First-principles data

According to r2SCAN, LuRuB2 in Pnma has a ΔE_f of -0.7 eV atom⁻¹.